Calculated properties

CaTiO3 [P2_1/c] by r2SCAN → heat of formation -3.35 eV/atom [observed: CaTiO3 (Pnma): formation enthalpy -1660.6 kJ/mol (298 K)]
LaCuGa3 [I4mm] by r2SCAN → unscreened free-electron (Drude) plasma energy 4.72 eV, minimum principal-axis bare plasma energy ħω_p,min 4.03 eV, position of the lowest plasmon resonance 13.57 eV, quasi-static Q_LSPR (−ε_1/ε_2) at 633 nm 0.12, solar energy absorption of an opaque layer 39 %, luminous transmittance of a 10 nm thick film 19 %